Relaxed structures from a DFT study of P on Si's site next to Ti on Si's site in SiC (P63mc)

They can include metastable forms and reference structures, such as a clean host or a free molecule. Learned potentials proposed many of the starting structures, and made any amorphous part.

A periodic cell (C200PSi198Ti, charge +1), relaxed in r2SCAN:
400
Lattice="15.3893 0 0 -7.6947 13.3275 0 0 0 20.1545" pbc="T T T"
Si 0 0 0
Si 3.077 0 -0.002
Si 12.311 0 -0.001
Si -1.539 2.666 -0.001
Si 1.539 2.665 -0.001
Si 4.616 2.666 -0.002
Si 7.695 2.666 -0.002
Si 10.772 2.666 -0.001
Si -3.078 5.331 -0.001
Si -0.001 5.331 -0.001
Si 3.078 5.331 -0.001
Si 6.156 5.331 -0.001
Si 9.233 5.331 -0.001
Si -4.617 7.997 -0.001
Si -1.539 7.997 -0.002
Si 1.539 7.997 -0.001
Si 4.617 7.997 -0.001
Si 7.694 7.997 0
Si -6.156 10.663 0
Si -3.078 10.663 -0.002
Si 3.078 10.662 -0.001
Si 6.155 10.662 -0.001
C 0 0 1.89
C 3.078 0.001 1.89
C 6.155 0 1.889
C 9.234 0.001 1.888
C 12.311 0 1.888
C -1.54 2.666 1.889
C 1.539 2.665 1.89
C 4.616 2.665 1.889
C 7.695 2.666 1.888
C 10.772 2.666 1.889
C -3.078 5.331 1.889
C -0.001 5.332 1.888
C 3.078 5.331 1.888
C 6.156 5.331 1.889
C 9.233 5.331 1.89
C -4.617 7.997 1.889
C -1.539 7.997 1.888
C 1.539 7.997 1.889
C 4.616 7.996 1.889
C 7.695 7.996 1.889
C -6.156 10.663 1.891
C -3.078 10.663 1.89
C 0 10.662 1.887
C 3.077 10.662 1.889
C 6.155 10.662 1.888
Si -0.001 1.778 2.517
Si 3.078 1.776 2.519
Si 6.156 1.779 2.515
Si 9.234 1.777 2.517
Si 12.311 1.777 2.518
Si -1.539 4.443 2.518
Si 1.539 4.444 2.516
Si 4.616 4.443 2.517
Si 7.695 4.443 2.518
Si 10.773 4.443 2.518
Si -3.078 7.108 2.518
Si 0 7.108 2.517
Si 3.078 7.108 2.518
Si 6.155 7.108 2.518
Si 9.234 7.108 2.519
Si -4.617 9.773 2.518
Si -1.538 9.773 2.516
Si 1.539 9.773 2.517
Si 4.616 9.773 2.518
Si 7.693 9.773 2.517
Si -6.155 12.44 2.52
Si -3.08 12.44 2.517
Si 0.002 12.438 2.513
Si 3.078 12.439 2.517
Si 6.154 12.438 2.516
C -0.001 1.778 4.414
C 3.078 1.777 4.42
C 6.157 1.778 4.413
C 9.234 1.777 4.416
C 12.311 1.777 4.415
C -1.539 4.443 4.415
C 1.539 4.445 4.412
C 4.617 4.443 4.415
C 7.695 4.442 4.417
C 10.773 4.443 4.415
C -3.078 7.109 4.415
C 0 7.109 4.414
C 3.077 7.108 4.415
C 6.155 7.108 4.414
C 9.234 7.108 4.416
C -4.616 9.774 4.417
C -1.537 9.774 4.413
C 1.538 9.774 4.416
C 4.616 9.773 4.414
C 7.693 9.773 4.413
C -6.154 12.441 4.422
C -3.079 12.441 4.419
C 0.003 12.438 4.411
C 3.077 12.439 4.415
C 6.153 12.438 4.412
Si 3.078 0.003 5.046
Si 6.16 0 5.018
Si 9.235 0 5.033
Si 12.311 0 5.035
Si 15.384 0 5.032
Si -1.54 2.666 5.036
Si 1.536 2.67 5.031
Si 4.618 2.668 5.032
Si 7.696 2.665 5.035
Si 10.774 2.666 5.035
Si -3.078 5.331 5.036
Si -0.001 5.332 5.035
Si 3.077 5.332 5.036
Si 6.156 5.332 5.035
Si 9.235 5.331 5.037
Si -4.616 7.996 5.037
Si -1.538 7.996 5.034
Si 1.538 7.996 5.036
Si 4.616 7.996 5.036
Si 7.694 7.996 5.035
Si -3.075 10.661 5.032
Si 0 10.662 5.033
Si 3.078 10.661 5.035
Si 6.154 10.661 5.035
Si 9.23 10.66 5.032
C 9.234 -0.001 6.931
C 12.308 -0.001 6.926
C -1.54 2.666 6.928
C 1.536 2.674 6.919
C 4.621 2.669 6.927
C 7.695 2.662 6.935
C 10.773 2.666 6.927
C -3.078 5.332 6.927
C -0.001 5.334 6.925
C 3.078 5.33 6.928
C 6.156 5.332 6.926
C 9.234 5.331 6.929
C -4.616 7.999 6.93
C -1.537 7.997 6.925
C 1.538 7.997 6.928
C 4.616 7.996 6.927
C 7.693 7.996 6.926
C -3.07 10.662 6.927
C -0.001 10.664 6.932
C 3.077 10.661 6.927
C 6.153 10.661 6.926
C 9.227 10.658 6.92
C -1.528 13.326 6.91
C 7.685 13.325 6.919
C 3.082 0.004 6.97
Si 1.508 0.905 7.544
Si 4.653 0.898 7.534
Si 7.697 0.884 7.541
Si -4.622 11.523 7.546
Si -1.535 11.56 7.538
Si 10.774 0.89 7.554
Si 13.843 0.889 7.556
Si -0.004 3.56 7.556
Si 3.076 3.553 7.552
Si 6.159 3.562 7.556
Si 9.237 3.555 7.556
Si 12.311 3.556 7.557
Si -1.539 6.22 7.556
Si 1.538 6.219 7.556
Si 4.616 6.22 7.557
Si 7.695 6.221 7.557
Si 10.774 6.22 7.557
Si -3.073 8.882 7.556
Si -0.001 8.884 7.555
Si 3.078 8.883 7.557
Si 6.154 8.884 7.557
Si 9.23 8.881 7.557
Si 1.544 11.548 7.556
Si 4.616 11.55 7.556
Si 7.69 11.549 7.554
C 4.801 0.92 9.435
C 1.422 0.951 9.414
C -4.625 11.428 9.419
C 7.678 0.856 9.476
C 10.761 0.891 9.452
C 13.822 0.89 9.453
C 3.084 3.537 9.451
C 9.232 3.545 9.453
C -0.012 3.573 9.454
C 6.169 3.573 9.455
C 12.308 3.556 9.453
C -1.54 6.223 9.453
C 1.539 6.22 9.454
C 4.616 6.218 9.454
C 7.696 6.218 9.453
C 10.773 6.22 9.453
C -3.06 8.883 9.453
C -0.005 8.896 9.453
C 3.077 8.883 9.453
C 6.153 8.882 9.454
C 9.222 8.867 9.454
C 1.545 11.548 9.454
C 4.613 11.549 9.454
C 7.688 11.549 9.452
C -1.533 11.616 9.471
Ti 3.068 0.001 10.008
P 6.19 0.011 10.074
Si 15.353 -0.001 10.079
Si 1.519 2.686 10.081
Si 4.644 2.694 10.088
Si 7.694 2.681 10.086
Si 10.774 2.667 10.079
Si 13.844 2.669 10.078
Si -3.078 5.333 10.078
Si -0.005 5.34 10.08
Si 3.079 5.33 10.078
Si 6.16 5.345 10.081
Si 9.233 5.332 10.078
Si -4.617 7.997 10.077
Si -1.534 7.992 10.081
Si 1.541 7.998 10.078
Si 4.615 7.995 10.078
Si 7.688 7.989 10.08
Si -3.081 10.649 10.089
Si 9.211 10.636 10.081
Si 0.02 10.663 10.086
Si 3.084 10.655 10.079
Si 6.15 10.658 10.078
Si 1.56 13.312 10.089
Si 4.604 13.325 10.08
C 6.164 0.002 11.9
C 3.073 0.001 12.028
C 9.239 -0.001 11.969
C 12.308 -0.001 11.968
C 15.382 0 11.967
C -1.541 2.666 11.966
C 1.535 2.67 11.967
C 4.618 2.669 11.967
C 7.698 2.667 11.966
C 10.773 2.666 11.966
C -3.078 5.332 11.966
C -0.001 5.334 11.968
C 3.077 5.33 11.966
C 6.156 5.333 11.968
C 9.234 5.331 11.965
C -4.616 7.997 11.965
C -1.537 7.996 11.968
C 1.538 7.996 11.966
C 4.616 7.995 11.967
C 7.692 7.995 11.968
C -3.076 10.659 11.967
C 0.001 10.661 11.966
C 3.078 10.661 11.967
C 6.153 10.661 11.967
C 9.229 10.658 11.968
Si -0.004 1.778 12.6
Si 3.071 1.786 12.605
Si 6.158 1.795 12.592
Si 9.24 1.779 12.601
Si 12.312 1.777 12.6
Si -1.54 4.444 12.599
Si 1.536 4.446 12.601
Si 7.696 4.45 12.601
Si 10.774 4.444 12.599
Si 4.617 4.451 12.602
Si -3.078 7.107 12.599
Si 0 7.107 12.602
Si 3.078 7.108 12.599
Si 6.154 7.11 12.602
Si 9.233 7.109 12.598
Si -4.623 9.77 12.601
Si -1.537 9.767 12.602
Si 1.544 9.769 12.601
Si 4.617 9.771 12.6
Si 7.69 9.77 12.602
Si -6.169 12.434 12.604
Si -3.088 12.43 12.591
Si 0.019 12.43 12.593
Si 3.084 12.435 12.604
Si 6.151 12.437 12.601
C -0.001 1.777 14.493
C 3.076 1.785 14.497
C 6.156 1.77 14.48
C 9.234 1.777 14.491
C 12.311 1.777 14.493
C -1.539 4.443 14.493
C 1.538 4.444 14.494
C 4.617 4.443 14.493
C 7.694 4.442 14.492
C 10.772 4.443 14.492
C -3.078 7.109 14.493
C 0 7.108 14.494
C 3.077 7.108 14.493
C 6.155 7.108 14.495
C 9.233 7.108 14.492
C -4.617 9.775 14.492
C -1.538 9.772 14.492
C 1.538 9.774 14.493
C 4.616 9.773 14.494
C 7.693 9.772 14.495
C -6.162 12.436 14.498
C -3.066 12.441 14.484
C -0.004 12.442 14.481
C 3.077 12.438 14.495
C 6.153 12.438 14.494
Si 3.077 0.002 15.109
Si 6.158 0 15.118
Si 9.235 0.002 15.115
Si 12.311 0.001 15.119
Si 15.386 0 15.12
Si -1.539 2.666 15.118
Si 1.536 2.669 15.12
Si 4.615 2.667 15.116
Si 7.697 2.666 15.115
Si 10.774 2.667 15.118
Si -3.078 5.331 15.118
Si -0.001 5.332 15.119
Si 3.077 5.332 15.119
Si 6.156 5.332 15.119
Si 9.234 5.332 15.118
Si -4.617 7.996 15.118
Si -1.539 7.994 15.118
Si 1.539 7.996 15.118
Si 4.616 7.996 15.119
Si 7.694 7.996 15.119
Si -3.076 10.66 15.115
Si -0.001 10.661 15.115
Si 3.078 10.661 15.119
Si 6.154 10.661 15.119
Si 9.231 10.66 15.12
C -0.001 0 17.007
C 3.079 -0.001 16.999
C 6.156 0.001 17.003
C 9.232 0 17.002
C 12.311 0 17.006
C -1.539 2.666 17.006
C 1.538 2.666 17.006
C 4.619 2.665 17.003
C 7.693 2.665 17.002
C 10.772 2.666 17.004
C -3.078 5.331 17.005
C -0.001 5.331 17.006
C 3.078 5.331 17.006
C 6.156 5.331 17.006
C 9.233 5.331 17.005
C -4.617 7.997 17.005
C -1.539 7.997 17.005
C 1.539 7.997 17.005
C 4.616 7.996 17.006
C 7.695 7.996 17.006
C -6.156 10.661 17.007
C -3.078 10.664 17.002
C 0 10.664 17.002
C 3.078 10.662 17.006
C 6.155 10.662 17.006
Si 1.539 0.888 17.635
Si 4.616 0.889 17.634
Si 7.695 0.889 17.635
Si 10.772 0.889 17.635
Si 13.85 0.889 17.638
Si -0.001 3.554 17.637
Si 3.078 3.554 17.635
Si 6.156 3.555 17.636
Si 9.233 3.555 17.635
Si 12.311 3.555 17.636
Si -1.54 6.22 17.636
Si 1.538 6.22 17.637
Si 4.617 6.22 17.637
Si 7.695 6.22 17.637
Si 10.772 6.22 17.636
Si -3.079 8.885 17.635
Si 0 8.885 17.635
Si 3.078 8.885 17.637
Si 6.155 8.885 17.637
Si 9.233 8.885 17.638
Si -4.618 11.551 17.635
Si -1.539 11.551 17.635
Si 1.539 11.551 17.635
Si 4.617 11.551 17.637
Si 7.694 11.55 17.637
C 1.539 0.888 19.53
C 4.616 0.888 19.53
C 7.694 0.889 19.53
C 10.772 0.889 19.53
C 13.85 0.889 19.532
C 0 3.554 19.532
C 3.078 3.554 19.53
C 6.156 3.554 19.531
C 9.233 3.554 19.53
C 12.311 3.554 19.531
C -1.539 6.22 19.531
C 1.539 6.22 19.531
C 4.617 6.22 19.531
C 7.694 6.22 19.531
C 10.772 6.22 19.531
C -3.078 8.886 19.531
C 0 8.886 19.53
C 3.078 8.885 19.531
C 6.155 8.885 19.532
C 9.233 8.885 19.532
C -4.617 11.551 19.53
C -1.539 11.551 19.53
C 1.539 11.551 19.53
C 4.616 11.551 19.531
C 7.694 11.551 19.532
Si 6.155 0 20.152
Si 9.234 0 20.152
Si 0 10.662 20.152

A periodic cell (C200PSi198Ti, net moment 1 μB), relaxed in r2SCAN:
400
Lattice="15.3893 0 0 -7.6947 13.3275 0 0 0 20.1545" pbc="T T T"
Si 0 -0.001 -0.001
Si 3.077 0 -0.001
Si 6.156 0 -0.001
Si 9.233 0 -0.001
Si 12.311 0 -0.001
Si 7.694 2.665 -0.001
Si 10.772 2.665 -0.001
Si -3.078 5.331 0
Si 0 5.331 -0.001
Si 3.078 5.331 -0.001
Si 6.155 5.331 -0.001
Si 9.233 5.331 0.001
Si -4.618 7.997 0
Si -1.539 7.997 -0.001
Si 1.538 7.997 -0.001
Si 4.616 7.997 -0.001
Si 7.694 7.997 0
Si -6.156 10.662 0
Si -3.079 10.662 0
Si 0 10.663 0
Si 3.077 10.663 -0.001
Si 6.156 10.662 0
C 0 0.001 1.889
C 3.077 0.001 1.889
C 6.155 0.001 1.889
C 9.233 0.001 1.89
C 12.311 0.001 1.889
C -1.54 2.666 1.887
C 1.539 2.667 1.885
C 4.617 2.666 1.887
C 7.694 2.666 1.889
C 10.772 2.666 1.889
C -3.079 5.331 1.888
C -0.001 5.332 1.888
C 3.077 5.331 1.888
C 6.155 5.331 1.888
C 9.233 5.331 1.889
C -4.618 7.998 1.89
C -1.54 7.998 1.888
C 1.538 7.997 1.888
C 4.615 7.997 1.887
C 7.694 7.998 1.89
C -6.156 10.663 1.89
C -3.08 10.663 1.89
C -0.001 10.663 1.89
C 3.076 10.663 1.888
C 6.156 10.662 1.89
Si 0 1.779 2.515
Si 3.077 1.78 2.515
Si 6.155 1.778 2.519
Si 9.233 1.778 2.52
Si 12.311 1.778 2.519
Si -1.54 4.443 2.518
Si 1.538 4.443 2.518
Si 4.616 4.443 2.518
Si 7.694 4.443 2.519
Si 10.772 4.443 2.52
Si -3.078 7.108 2.518
Si -0.001 7.109 2.519
Si 3.076 7.109 2.518
Si 6.154 7.108 2.517
Si 9.233 7.108 2.52
Si -4.62 9.775 2.523
Si -1.54 9.774 2.52
Si 1.537 9.774 2.519
Si 4.615 9.773 2.517
Si 7.696 9.775 2.523
Si -6.156 12.437 2.521
Si -3.078 12.44 2.518
Si -0.001 12.44 2.52
Si 3.077 12.44 2.52
Si 6.155 12.44 2.519
C 0 1.782 4.409
C 3.077 1.782 4.409
C 6.154 1.779 4.416
C 9.233 1.778 4.416
C 12.311 1.778 4.415
C -1.54 4.444 4.413
C 1.538 4.444 4.415
C 4.615 4.443 4.414
C 7.693 4.444 4.415
C 10.772 4.443 4.415
C -3.077 7.108 4.412
C -0.002 7.109 4.415
C 3.075 7.109 4.414
C 6.152 7.108 4.411
C 9.232 7.108 4.414
C -4.62 9.776 4.422
C -1.541 9.775 4.416
C 1.536 9.775 4.414
C 4.612 9.773 4.409
C 7.696 9.775 4.422
C -6.156 12.438 4.419
C -3.078 12.441 4.414
C -0.002 12.441 4.418
C 3.077 12.44 4.416
C 6.156 12.441 4.414
Si 0 0.008 5.031
Si 3.078 0.005 5.025
Si 6.153 0.002 5.039
Si 9.233 0.001 5.039
Si 12.312 0.001 5.039
Si -1.54 2.668 5.035
Si 1.538 2.668 5.035
Si 4.615 2.668 5.035
Si 7.694 2.668 5.038
Si 10.772 2.667 5.038
Si -3.078 5.332 5.037
Si -0.002 5.333 5.037
Si 3.076 5.333 5.037
Si 6.154 5.332 5.037
Si 9.233 5.333 5.04
Si -4.616 7.994 5.037
Si -1.542 7.997 5.039
Si 1.537 7.998 5.038
Si 4.614 7.997 5.037
Si 7.69 7.994 5.037
Si -3.079 10.663 5.039
Si -0.002 10.663 5.038
Si 3.075 10.662 5.037
Si 6.149 10.66 5.033
Si -6.157 10.663 5.061
C 0.003 0.018 6.916
C 3.081 0.013 6.909
C 6.151 0.004 6.936
C 9.232 0.001 6.929
C 12.313 0.001 6.929
C -1.539 2.67 6.924
C 1.54 2.667 6.931
C 4.615 2.669 6.93
C 7.694 2.667 6.928
C 10.773 2.666 6.928
C -3.077 5.33 6.925
C -0.001 5.332 6.928
C 3.075 5.333 6.926
C 6.151 5.33 6.925
C 9.232 5.331 6.929
C -4.611 7.991 6.917
C -1.543 7.999 6.93
C 1.535 7.998 6.927
C 4.613 7.996 6.925
C 7.685 7.99 6.917
C -3.078 10.666 6.929
C -0.002 10.663 6.927
C 3.072 10.662 6.925
C 6.14 10.657 6.911
C -6.16 10.668 6.976
Si 1.549 0.887 7.539
Si 4.611 0.895 7.547
Si 7.655 11.571 7.548
Si 7.695 0.892 7.558
Si 10.773 0.89 7.558
Si 13.852 0.896 7.557
Si -0.002 3.555 7.555
Si 3.077 3.561 7.556
Si 6.156 3.556 7.556
Si 9.234 3.555 7.559
Si 12.312 3.556 7.557
Si -1.542 6.221 7.558
Si 1.536 6.222 7.557
Si 4.615 6.221 7.557
Si 7.689 6.216 7.56
Si 10.775 6.216 7.561
Si -3.087 8.889 7.557
Si -0.003 8.886 7.558
Si 3.075 8.886 7.557
Si 6.154 8.885 7.555
Si 9.234 8.85 7.565
Si 4.61 11.548 7.558
Si -4.597 11.577 7.559
Si -1.537 11.55 7.562
Si 1.537 11.55 7.558
C 9.222 8.696 9.405
C 7.548 11.627 9.382
C -4.48 11.719 9.43
C 1.599 0.866 9.47
C 4.589 0.908 9.477
C 7.688 0.892 9.453
C 10.773 0.889 9.453
C 13.856 0.912 9.453
C 0.007 3.546 9.452
C 6.152 3.546 9.452
C 9.234 3.548 9.454
C 12.316 3.549 9.453
C 3.079 3.564 9.454
C -1.539 6.22 9.454
C 1.536 6.221 9.453
C 4.613 6.218 9.454
C 7.674 6.183 9.455
C 10.79 6.189 9.456
C -3.093 8.901 9.453
C -0.003 8.886 9.454
C 3.072 8.884 9.454
C 6.149 8.882 9.451
C 4.586 11.548 9.453
C -1.514 11.553 9.457
C 1.536 11.552 9.453
Ti 9.225 10.639 9.983
P 3.111 0.027 10.069
Si 9.234 -0.001 10.076
Si -1.539 2.671 10.079
Si 1.55 2.678 10.084
Si 4.617 2.695 10.088
Si 7.696 2.667 10.078
Si 10.775 2.664 10.076
Si -3.072 5.319 10.079
Si 0.001 5.333 10.077
Si 3.075 5.341 10.078
Si 6.146 5.321 10.08
Si 9.233 5.325 10.076
Si -1.545 8.002 10.077
Si 1.535 7.998 10.077
Si 4.614 7.998 10.076
Si 7.677 7.958 10.077
Si 10.769 7.968 10.072
Si -3.058 10.682 10.08
Si 0.011 10.661 10.08
Si 3.067 10.661 10.078
Si 6.131 10.667 10.07
Si -1.529 13.322 10.084
Si 4.62 13.325 10.073
Si 7.681 13.32 10.077
C 3.086 0.008 11.901
C 6.16 0.002 11.966
C 9.235 0 11.965
C 12.315 -0.001 11.964
C -1.536 2.666 11.968
C 1.54 2.667 11.966
C 4.619 2.673 11.97
C 7.696 2.666 11.966
C 10.775 2.664 11.966
C -3.074 5.326 11.969
C 0 5.33 11.966
C 3.077 5.333 11.968
C 6.152 5.328 11.969
C 9.234 5.329 11.967
C -4.613 7.989 11.968
C -1.54 7.996 11.967
C 1.537 7.996 11.967
C 4.615 7.996 11.967
C 7.689 7.988 11.97
C -3.072 10.662 11.967
C 0.004 10.661 11.969
C 3.077 10.661 11.968
C 6.156 10.66 11.964
C -7.692 13.326 11.963
C -6.145 10.646 12.057
Si -0.001 1.774 12.596
Si 3.08 1.793 12.59
Si 6.16 1.781 12.598
Si 9.236 1.777 12.596
Si 12.313 1.775 12.596
Si -1.538 4.441 12.6
Si 1.538 4.448 12.599
Si 4.617 4.45 12.603
Si 7.695 4.444 12.597
Si 10.774 4.442 12.597
Si -3.079 7.104 12.598
Si -0.001 7.109 12.596
Si 3.077 7.111 12.598
Si 6.155 7.107 12.599
Si 9.233 7.108 12.597
Si -4.615 9.767 12.608
Si -1.535 9.772 12.599
Si 1.541 9.773 12.6
Si 4.618 9.773 12.596
Si 7.7 9.77 12.6
Si -6.162 12.416 12.582
Si -3.063 12.43 12.588
Si 0.006 12.437 12.598
Si 3.081 12.438 12.595
Si 6.157 12.433 12.594
C 0.001 1.777 14.49
C 3.08 1.772 14.481
C 6.157 1.778 14.491
C 9.234 1.777 14.492
C 12.313 1.776 14.492
C -1.537 4.441 14.495
C 1.54 4.442 14.493
C 4.616 4.442 14.496
C 7.695 4.442 14.493
C 10.773 4.441 14.493
C -3.075 7.104 14.495
C 0 7.107 14.492
C 3.077 7.108 14.494
C 6.153 7.105 14.496
C 9.234 7.107 14.495
C -4.603 9.763 14.507
C -1.536 9.773 14.493
C 1.54 9.773 14.495
C 4.616 9.773 14.493
C 7.687 9.766 14.503
C -6.147 12.45 14.485
C -3.083 12.441 14.481
C 0 12.439 14.492
C 3.079 12.439 14.491
C 6.159 12.437 14.491
Si 0.003 0 15.112
Si 3.077 0 15.116
Si 6.156 0 15.112
Si 9.235 0 15.115
Si -1.539 2.665 15.115
Si 1.538 2.664 15.112
Si 4.618 2.665 15.113
Si 7.697 2.666 15.116
Si 10.774 2.665 15.115
Si -3.077 5.329 15.117
Si 0 5.331 15.116
Si 3.077 5.332 15.117
Si 6.156 5.331 15.118
Si 9.234 5.332 15.116
Si -4.613 7.992 15.121
Si -1.539 7.995 15.116
Si 1.539 7.996 15.117
Si 4.617 7.996 15.117
Si 7.693 7.995 15.119
Si -6.153 10.658 15.103
Si -3.076 10.658 15.117
Si 0.001 10.661 15.117
Si 3.079 10.661 15.116
Si 6.156 10.659 15.118
Si 4.619 13.326 15.114
C 0.001 -0.001 17.002
C 3.08 0 17.003
C 6.155 -0.001 17.002
C 9.234 0 17.004
C 12.312 -0.001 17.004
C -1.538 2.664 17.004
C 1.541 2.664 17.001
C 4.616 2.664 17.002
C 7.695 2.665 17.004
C 10.773 2.665 17.005
C -3.078 5.33 17.006
C 0 5.331 17.005
C 3.078 5.331 17.005
C 6.156 5.33 17.006
C 9.234 5.33 17.006
C -4.616 7.994 17.01
C -1.539 7.997 17.006
C 1.539 7.996 17.006
C 4.617 7.997 17.006
C 7.695 7.994 17.009
C -6.155 10.663 16.999
C -3.075 10.665 17.006
C 0 10.662 17.006
C 3.078 10.662 17.005
C 6.155 10.662 17.008
Si 1.539 0.887 17.633
Si 4.617 0.888 17.635
Si 7.695 0.888 17.634
Si 10.773 0.888 17.635
Si 13.851 0.887 17.634
Si 0 3.554 17.633
Si 3.078 3.554 17.634
Si 6.156 3.554 17.634
Si 9.234 3.554 17.635
Si 12.312 3.553 17.635
Si -1.539 6.219 17.636
Si 1.539 6.22 17.636
Si 4.617 6.22 17.636
Si 7.695 6.219 17.638
Si 10.772 6.218 17.638
Si -3.078 8.885 17.636
Si 0 8.885 17.636
Si 3.078 8.885 17.636
Si 6.156 8.885 17.636
Si 9.234 8.885 17.634
Si -4.617 11.55 17.633
Si 7.696 11.549 17.633
Si -1.538 11.551 17.636
Si 1.539 11.55 17.636
Si 4.617 11.55 17.637
C 1.539 0.889 19.529
C 4.617 0.889 19.53
C 7.694 0.888 19.53
C 10.772 0.888 19.531
C 13.851 0.888 19.53
C 0 3.554 19.529
C 3.078 3.554 19.529
C 6.156 3.553 19.53
C 9.233 3.554 19.531
C 12.311 3.554 19.53
C -1.539 6.22 19.531
C 1.539 6.22 19.531
C 4.616 6.219 19.531
C 7.695 6.219 19.533
C 10.772 6.219 19.533
C -3.078 8.886 19.531
C 0 8.886 19.531
C 3.077 8.886 19.531
C 6.155 8.885 19.532
C 9.233 8.886 19.531
C -4.617 11.551 19.53
C -1.539 11.551 19.532
C 1.538 11.551 19.531
C 4.616 11.551 19.532
C 7.695 11.551 19.53
Si -1.539 2.665 20.152
Si 1.539 2.666 20.151
Si 4.617 2.666 20.152
